Calculations on wurtzite AlN with In on 33.3% of the cation sites ((0001) film at 0% biaxial strain, one quasi-random Al32In16N48 cell, single domain) with DFT (LDA) (remark: not checked against measurements) yield an elastic constant C11 of 323 GPa, an elastic constant C12 of 132 GPa, an elastic constant C13 of 107 GPa, an elastic constant C33 of 332 GPa and an elastic constant C44 of 85 GPa.
With DFT (r2SCAN), we obtain for a Ga atom (bonded to 5 O; to 4 O without the defect; 3.93 Å from the defect) at an O vacancy holding one H (charge -1; as H on metal; the missing O was bonded to 3 Ga; nearest metals Ga at 1.6 Å, Ga at 1.6 Å, Ga at 2.1 Å, Ga at 3.3 Å and Ga at 3.4 Å) in amorphous Ga2O3 (a-Ga2O3) (remark: not checked against measurements; a learned potential made the glass; metals trap two of the electrons, and in HSE06 such forms are almost never as stable as charge +1; without the cell's charged background, about 0.2 eV higher per unit of positive charge; with the core hole its sign may differ) an initial-state Ga 1s core-level binding energy shift relative to the Ga average in the defect-free film of 0.04 eV and a Ga 1s binding energy shift without final-state effects, relative to the same atom in the absence of the defect of 0.04 eV.
With B2GP-PLYP-D3(BJ)//ωB97X-D3(BJ), we obtain for the gas-phase ion-pair formation e⁻ + CH2=CF → CF⁺ + CH2⁻ + e⁻ (parent molecule: 1-fluorovinyl radical) (remark: not checked against measurements) a thermodynamic threshold (T = 0 K) of 13.98 eV.
Calculations on a surface Ga atom (bonded to H and 3 O; 1.9 Å below the adsorbate-free surface's top heavy atom) beside reacted SiH3(NMe2) (split into C2H8NSi (on O and Zn) and H (on Ga)) on clean amorphous InGaZnO4 surface (surface coverage 0.86 nm⁻²) with r2SCAN on r2SCAN+rVV10 geometries (remark: one small patch, and a learned potential made the glass; other products may be lower) yield a net Bader charge of the gallium atom in the ground state of 1.59 e and a Bader charge on Ga in the core-hole state, including the charge of the hole of 1.97 e.
With B2GP-PLYP-D3(BJ)//ωB97X-D3(BJ), we obtain for the gas-phase dissociative ionization e⁻ + RhCp(PMe3) → Rh(PMe3)⁺ + Cp + 2 e⁻ (remark: not checked against measurements; a ground state's spin is unsure) a thermodynamic threshold (T = 0 K) of 9.22 eV.
Calculations on a 180° ferroelectric domain wall lying in the (11-20) plane of wurtzite Al0.250Ga0.750N (armchair inversion domain boundary, single random configuration of 240 sites) with r2SCAN+rVV10 yield an Al mean bond length (domain interior) of 1.892 Å, a Ga mean bond length (domain interior) of 1.943 Å, an average aluminum bond length at the domain wall of 1.885 Å and an average gallium bond length at the domain wall of 1.938 Å.
With hybrid DFT (HSE06), we obtain for N_O in amorphous In-Zn oxide (In:Zn = 1:1) (site: O, original bonds: O–In 2.08 Å, O–In 2.12 Å, O–In 2.15 Å) (remark: a learned potential made the glass; not checked against measurements, and a related check on crystals missed; a single hole may be bound too weakly; one site in one model; may include the glass's own relaxation; includes a lasting rearrangement of the glass) a transition level ε(+/0) measured down from the CBM of 1.42 eV and a transition level ε(+/0) measured from the VBM of 0.52 eV.
With transition-state theory on optB88-vdW//r2SCAN+rVV10, we obtain for the reaction OH* + aniline → NHPh* + H2O on hydroxylated monoclinic HfO2(-111), with 2.3 terminal OH and 2.3 bridging OH per nm² (1.31 nm² cell, gas at 10 Pa) (remark: r2SCAN+rVV10 missed its lab check on sticking probabilities; a lower path may exist; an unconfirmed saddle; with estimated vibrations) a log10 of net reaction events per site per second at 150 °C, disregarding competing reactions of -3.7, a log10 of net reaction events per site per second at 250 °C, disregarding competing reactions of 0.2, a log10 of net reaction events per site per second at 350 °C, disregarding competing reactions of 1.4 and a log10 of net reaction events per site per second at 450 °C, disregarding competing reactions of 1.5.
Calculations on the point defect As_{S} in cubic CdS (space group F-43m) with r2SCAN with HSE06 band edges (remark: this method missed its lab check) yield a minimum stable charge state of -1 e.
Calculations on Mg replacing Si at the (112)[1-10] STGB in C11b MoSi2 (area per solute atom of 0.82 nm²) with DFT-PBEsol (remark: not checked against measurements; the solute relaxes over 1 Å off that site) yield a minimum segregation energy over all sites, relative to a substitutional site in bulk MoSi2 (negative if bound) of -0.63 eV.
Calculations on Al on In's site in wurtzite InN (space group P63mc) (neutral, 1e20 defects/cm³) with HSE06 (partly with r2SCAN force constants) + T-matrix and Boltzmann transport (remark: the same calculation in r2SCAN missed its lab check) yield a mean rate of pure mass-difference scattering of phonons by defects at 0.5 THz of 0.010 ns⁻¹, a mean rate of pure mass-difference scattering of phonons by defects at 1 THz of 0.15 ns⁻¹, a mean rate of pure mass-difference scattering of phonons by defects at 1.5 THz of 0.72 ns⁻¹, a mean rate of pure mass-difference scattering of phonons by defects at 2 THz of 2.1 ns⁻¹, a mean rate of pure mass-difference scattering of phonons by defects at 3 THz of 16 ns⁻¹ and a mean rate of pure mass-difference scattering of phonons by defects at 4 THz of 43 ns⁻¹.
With transition-state theory on r2SCAN+rVV10, we obtain for the reaction Si-O + HCl → Si-Cl + H-O of one molecule with one Si-O bond in non-crystalline SiO2 (for one representative 1.61 Å Si–O bond, attacked Si coordinated by 4 O, leaving O by 2 Si, Si–O–Si angle 158°) (remark: not checked against measurements; a learned potential made the glass; rough, as the saddle's unstable mode wasn't resolved; no tunnelling or back reaction) a log10 of the attempt frequency in s⁻¹ at 900 °C, including the zero-point energy factor of 11.7.